[r2SCAN] ScNi2Au [P4/mmm]: enthalpy of formation = -0.5 eV atom⁻¹
[r2SCAN+rVV10] PdAuTe4 [P2/m]: enthalpy of formation = -0.2 eV atom⁻¹
[r2SCAN] La10Sn3P3 [P-62m]: enthalpy of formation = -1.0 eV atom⁻¹
[r2SCAN+rVV10] La3SnTe2 [Immm]: enthalpy of formation = -1.6 eV atom⁻¹
[r2SCAN] WCrB2 [I41md]: enthalpy of formation = -0.4 eV atom⁻¹
[r2SCAN] ordered In0.875Ga0.125 [Fm-3m]: enthalpy of formation = 0.0 eV atom⁻¹
[r2SCAN] HfZr2Au [P4/mmm]: enthalpy of formation = -0.3 eV atom⁻¹
[r2SCAN] ScCo2Si2 [I4/mmm]: enthalpy of formation = -0.7 eV atom⁻¹
[r2SCAN] Zr6SiTe2 [P-62m]: enthalpy of formation = -0.7 eV atom⁻¹
[r2SCAN] Nb2Ni2In [P4/mbm]: enthalpy of formation = -0.2 eV atom⁻¹
[r2SCAN+U] MnGeF6 [R-3]: enthalpy of formation = -2.8 eV atom⁻¹
[r2SCAN+rVV10] La5InSe8 [I-4]: enthalpy of formation = -2.1 eV atom⁻¹